{"compound": "tetragonal Fe₂IrO₆", "space_group": "P4₂/mnm", "method": "r²SCAN", "remark": "the magnetic order is undecided", "largest local moment [μ_B]": 3.46, "magnetization [T]": 0.00, "absolute spin polarisation at the Fermi level [%]": 0.0, "energy gain of the FM state over the most stable alternative spin configuration [meV per magnetic atom]": -2}
{"compound": "cubic CaCu₃Co₄O₁₂", "space_group": "Im-3", "method": "r²SCAN", "largest local moment [μ_B]": 0.16, "magnetization [T]": 0.07, "absolute spin polarisation at the Fermi level [%]": 97, "energy gain of the FM state over the most stable alternative spin configuration [meV per magnetic atom]": 8}